Computed values

With DD-PBE0 on HSE06 geometries, we obtain for Sn at the Ti position in anatase (TiO2) (charge +1, spin 1/2, about C2v symmetry, nucleus: Sn with 6 O at 2.00 to 2.19 Å, part of the defect, 2.19 Å from the atom with the most spin) (remark: the isotropic part lacks core polarization) an isotropic ¹¹⁹Sn hyperfine coupling constant A_iso of 129 MHz and a ¹¹⁹Sn dipolar hyperfine coupling T (A∥ = a_iso + 2T) of 4.69 MHz.
Calculations on an O atom (bonded to 4 Zn at 1.93 to 1.96 Å) in gallium zinc oxide (amorphous, 1 Ga per 5 Zn) (defect-free, melt-quenched sample 2) with HSE06 on r2SCAN geometries (remark: such values missed their lab check; a learned potential made the glass) yield a nuclear quadrupole coupling constant C_Q of ¹⁷O of -1.34 MHz.
With rev-vdW-DF2//r2SCAN+rVV10, we obtain for the etch step HF(g) → F (on 1 In) + H (on 1 O) (HF splitting its H-F bond, starting over In and O) on fluorinated bixbyite In2O3(111) slab with a bridging F surface density of 3.4 nm⁻² (in-plane cell area of 1.78 nm²) (remark: not checked against measurements) an energy of adsorption before reaction (negative = favourable) of -0.94 eV and an energy of reaction (infinitely separated reactants to product) of -0.93 eV.
Calculations on AlH3 on Al-terminated gamma-TiAl(110) with r2SCAN+rVV10//rev-vdW-DF2 (remark: the same calculation in rev-vdW-DF2 missed its lab check; the slab's lower magnetic state isn't used) yield an E_ads (negative if bound) of -2.29 eV and a ΔEf vs. Al(s) and H2(g) of -0.74 eV.
With r2SCAN, we obtain for an In atom (bonded to 6 O; 3.86 Å from the defect) at an O vacancy holding one H (charge +1; as H on metal; the missing O was bonded to 3 In; nearest metals In at 2.0 Å, In at 2.1 Å, In at 2.8 Å, In at 3.3 Å and In at 3.7 Å) in indium zinc oxide (amorphous, 2 In per 1 Zn) (remark: not checked against measurements; a learned potential made the glass; without the cell's charged background, about 0.2 eV higher per unit of positive charge; with the core hole its sign may differ) an In 1s binding energy shift without final-state effects, relative to the In average in the defect-free film of -0.06 eV and an In 1s binding energy shift in the initial-state approximation, relative to the same atom without the defect of 0.11 eV.
Calculations on P42/nmc tetragonal HfO2 containing 6.25% tin on the metal sites (epitaxial constraint: polar phase (111), biaxial strain -2%, orientation of lowest energy for this phase, 1 SQS, Hf30Sn2O64) with r2SCAN+rVV10 (remark: this method missed its lab check; the tetragonal cell is distorted, and is tetragonal only on average) yield an orientationally averaged static dielectric constant, clamped cell of 22.2, a strain-clamped static relative permittivity normal to the film, c axis at about 55° to the normal of 17.1, a smallest principal static relative permittivity, strain-clamped of 15.8, a middle principal static relative permittivity at fixed strain of 20.4 and a highest principal static relative permittivity at constant strain of 30.4.
Calculations on an N atom (in C6H17HfN2; bonded to 2 C and Hf) of the adsorbed product of the step O-Hf(NEtMe)3* → O-HfH(NEtMe)2* + MeN=CHMe (earlier: Hf(NEtMe)4 binds at O-H and loses NEtMe as HNEtMe) on hydroxylated m-HfO2(-111) with terminal and bridging OH coverages of 2.3 and 2.3 nm⁻² (at a coverage of 0.76/nm²) with r2SCAN+rVV10 (remark: the product may have lower forms) yield a bond distance R(N–C) of 1.45 angstrom, a bond distance R(N–Hf) of 2.06 angstrom and a height above the topmost non-hydrogen atom of the adsorbate-free surface of 2.7 angstrom.
Calculations on the gas-phase reaction MoF6 + SiH3NHSiH3 → Mo(N(SiH3)2)F5 + HF (second reactant: a molecular model of an imide bridge; surface modeled: silicon nitride) with transition-state theory with Eckart tunneling on ωB97M-V//ωB97X-D3(BJ) (remark: not checked against measurements) yield a log10 P_rxn (per collision, T = 100 °C, high-pressure limit) of -18.2, a log10 P_rxn (per collision, T = 200 °C, high-pressure limit) of -15.7, a log10 P_rxn (per collision, T = 300 °C, high-pressure limit) of -14.0 and a log10 P_rxn (per collision, T = 400 °C, high-pressure limit) of -12.8.
Calculations on Cl on Lu's site in Al3Lu (Pm-3m) with r2SCAN yield a relaxation volume V_rel calculated with a supercell of 216 lattice sites of 3.7 Å³, a d_min(defect–Al) of 2.88 angstrom and a Bader charge on the Cl point-defect atom of -1.04 e.
With r2SCAN+rVV10 on rescaled rev-vdW-DF2 geometries, we obtain for Cu(110) with one Cu atom 2.5 Å below the surface replaced by Ni (remark: the same calculation in rev-vdW-DF2 missed its lab check on pure metals) a ΔE_subst with ferromagnetic Ni(s) as source and Cu(s) as sink of 0.09 eV and a segregation energy relative to the equivalent site 3.7 Å below the surface (negative if this site is favored) of 0.08 eV.
Calculations on an O atom (bonded to 4 In; 3.32 Å from the defect) at interstitial H (charge +1; as a hydroxyl; nearest metals Zn at 2.4 Å, In at 2.5 Å, Zn at 2.6 Å, In at 2.7 Å and Zn at 2.7 Å) in indium zinc oxide (amorphous, 1 In per 1 Zn) with HSE06 on r2SCAN geometries (remark: such values missed their lab check; a learned potential made the glass; includes a lasting rearrangement of the glass) yield a nuclear quadrupole coupling constant C_Q of ¹⁷O of -1.74 MHz.
With optB88-vdW//rev-vdW-DF2, we obtain for the decomposition CHOH* → HCO* + H* over Ni-terminated δ-Ni2Si(100), indexed with b < a < c (remark: not checked against measurements) a ΔrE for separately adsorbed species of -0.41 eV.
With rev-vdW-DF2//r2SCAN+rVV10, we obtain for the reaction BH* → B* + H* (decomposition of an adsorbed fragment; the group's H moves to a surface Ge atom that is bonded to its site) bridging neighbouring atoms of two dimers in one row (Ge and Ge) on otherwise uncovered germanium (001) surface with 2×1 periodicity (surface supercell of 2.56 nm²) (remark: not checked against measurements; other bonds change too; the surface rearranged as it relaxed) a ΔE_rxn of 0.92 eV.
With transition-state theory on ωB97M-V//r2SCAN+rVV10, we obtain for the reaction SiH2(g) + H* → SiH3* (insertion in a surface bond) at a surface Si atom on H-terminated 4H-SiC(11-20) (surface supercell of 1.07 nm²) (remark: not checked against measurements) a log10 of the rate coefficient in s⁻¹ for crossing the barrier out of the adsorbed state at 1100 °C of 12.1, a log10 of the rate coefficient in s⁻¹ for crossing the barrier out of the adsorbed state at 1350 °C of 12.2 and a log10 of the rate coefficient in s⁻¹ for crossing the barrier out of the adsorbed state at 1600 °C of 12.3.
With HSE06 on r2SCAN geometries, we obtain for a Ga atom (neighbours O at 1.83, 1.87 and 1.87 Å; nearest metal Ga at 2.88 Å; 1.87 Å from the defect) with the most spin in its sphere at an O vacancy holding one H (charge 0; as H on metal; the missing O was bonded to 1 In and 2 Ga; nearest metals Ga at 1.6 Å, Ga at 1.9 Å, In at 2.5 Å, Zn at 3.3 Å and In at 3.5 Å) in a-InGaZnO (In:Ga:Zn = 1:3:2) (remark: not checked against measurements; a learned potential made the glass; it may ionize in a larger cell; this method's Ga and In couplings were 30 to 70% too small in two measured radicals; the isotropic part lacks core polarization; this form is never the stable one in HSE06) an isotropic average Tr(A)/3 of the ⁶⁹Ga hyperfine tensor of 2528 MHz, a ⁶⁹Ga principal hyperfine coupling (smallest in magnitude) of 2457 MHz, an intermediate-magnitude principal value of the ⁶⁹Ga hyperfine tensor of 2458 MHz and a largest-magnitude ⁶⁹Ga A-tensor principal component of 2670 MHz.
With r2SCAN+rVV10//rev-vdW-DF2, we obtain for the reaction Al(CH3CH(CH2)CH3)2(CH3O)* → Al(CH3CH(CH2)CH3)(CH3O)* + CH3CH(CH2)CH3* on Al-terminated Al3Ta(110) (remark: this method puts whole depositions too far uphill; a bond is so stretched that an adsorbate may be little more than its pieces) a ΔrE for separately adsorbed species of 0.30 eV.
With rev-vdW-DF2//PBE0-D3(BJ), we obtain for the gas-phase reaction TaI5 → TaI4 + I (remark: not checked against measurements) a reaction enthalpy at 298 K of 204.8 kJ mol⁻¹.
With r2SCAN, we obtain for a Zn atom (with a share of the trapped electrons; neighbours O at 1.99, 2.02 and 2.03 Å; nearest metal In at 2.55 Å; 5.51 Å from the defect) at interstitial H (charge -1; as a hydroxyl; nearest metals Zn at 2.5 Å, Ga at 2.6 Å, Ga at 2.6 Å, Zn at 2.7 Å and In at 3.0 Å) in a-InGaZnO4 (remark: such values missed their lab check; a learned potential made the glass; it may ionize in a larger cell; metals trap two of the electrons, and in HSE06 such forms are almost never as stable as charge +1; includes a lasting rearrangement of the glass) a C_Q (e²qQ/h) of ⁶⁷Zn of -12.1 MHz and an EFG tensor asymmetry of 0.32.
Calculations on gaseous ZrF4(NHMe2)⁺ (doublet, in loosely held pieces, cation of: (dimethylamine)tetrafluorozirconium) with ωB97X-D3(BJ) yield a Hirshfeld charge on Zr of 1.10 e, a minimum Hirshfeld atomic charge q(F) of -0.25 e, a most positive Hirshfeld charge on a single F atom of -0.24 e, a Hirshfeld spin on Zr of 0.00 and a Hirshfeld spin population ρ_spin of each F of 0.00.
With ωB97M-V/SMD//B3LYP-D4, we obtain for the aqueous cleavage of the Ti-N bond of Ti(NH2)3-NHTi(NH2)3 (a cluster model of a nitrogen-rich nitride of Ti) by H2O2 (keeping its O-O bond) (with 3 extra explicit water molecules and 1 M etchant, route where the new group first attaches to the metal) (remark: this method missed its lab check; another path, with a much lower barrier, may be taken instead; the metal has fewer neighbors than in many solids, so may react far more easily than its film; the metal may hold too few waters; ωB97M-V's barriers on metals are below measured ones; forms with a further bridge, which can be much lower, were left out) a gas-phase electronic term ΔE‡_gas of the Gibbs energy of activation at 25 °C of -22.5 kJ mol⁻¹, an implicit-solvent correction to the activation free energy at 25 °C of 55.4 kJ mol⁻¹, a zero-point component ΔE_ZPE of the Gibbs activation energy at 25 °C of 0.4 kJ mol⁻¹, a thermal enthalpy term ΔH‡_therm of the Gibbs energy of activation at 25 °C of -2.2 kJ mol⁻¹ and an entropic barrier −TΔS‡ at 25 °C of 5.2 kJ mol⁻¹.
With r2SCAN+rVV10//rev-vdW-DF2, we obtain for the surface reaction HCO_ads → CO_ads + H_ads on single-crystal W(110) (remark: not checked against measurements) a ΔrE for separately adsorbed species of -0.12 eV.
Calculations on an adsorbed Al monomer on fully H-capped Si(111) (one H per topmost Si) with PBEsol (remark: the same calculation in r2SCAN+rVV10 missed its lab check on metal adatoms; the adatom is only metastable, as it can react with the surface) yield an adatom binding energy relative to the free atom (negative = bound) of -1.370 eV.
With rev-vdW-DF2, we obtain for substitutional Ga (Ru site, 4.2 Å deep) in Ru/Si-terminated RuSi(110) (CsCl prototype) (remark: this method missed its lab check on pure metals) an E_form(Ga_Ru) with respect to GaH3(g) − 3/2 H2(g) and solid Ru of 1.68 eV.
Calculations on gaseous GeEtCl3⁺ (doublet, cation of: trichloro(ethyl)germane) with ωB97X-D3(BJ) yield a germanium–carbon distance (centre to ligand) of 2.249 angstrom, a germanium–chlorine distance (centre to ligand) of 2.074 angstrom, a smallest C–Ge–Cl bond angle of 101 °, a max. bond angle C-Ge-Cl of 102 ° and a Cl-Ge-Cl bond angle of 116 °.